compound	symmetry	functional	remark	formation energy per atom [eV per atom]	observed
Hf5ZrFe2	Cm	r2SCAN	doubtful: the cells may differ in a second way, such as a distortion that only some of them made, so their differences needn't come from the stated change	-0.01	-
W2BC2	Imm2	PET-MAD-S 1.6 (machine-learned potential)	-	0.39	-
TaIr	Pmma	r2SCAN	-	-0.64	-
Hf2PdSi2	C2/m	SevenNet-l3i5 (machine-learned potential)	-	-0.89	-
Sc4IrCu2Zn	R-3m	N12	doubtful: it includes the strain energy of another functional's geometry	-0.44	-
AcOCl	P4/nmm	r2SCAN	-	-3.54	-
LiCrGe2O6	C2/c	PBEsol	-	-1.85	-
ScNbFeSiGe	Cm	MACE-MPA-0 (machine-learned potential)	-	-0.59	-
Ti4AuN3	P6_3/mmc	r2SCAN	-	-1.60	-
FeSi2	Cmce	HSE06	-	-0.08	formation enthalpy = -81.17 kJ/mol (beta-lebanite)
TiNb2Si3Ge3	C2	PET-OMat-S (machine-learned potential)	-	-0.43	-
ScIn3Cr2O12	Amm2	LAK	doubtful: it includes the strain energy of another functional's geometry	-2.08	-